DFT results

| Crystal | Symmetry | System | Theory | Result |
|---|---|---|---|---|
| K2UO4 | I4/mmm | +3% biaxial strain in the (100) plane | r2SCAN meta-GGA | elastic strain energy 13.60 meV per atom; average of the two in-plane principal stresses (tension taken as positive) 3.729 GPa |
| trigonal MgHg5SeTe5 | P3m1 | uniaxial [1-100] strain of -0.75% | LAK | elastic strain energy 0.207 meV per atom; uniaxial stress (tension positive) -0.250 GPa |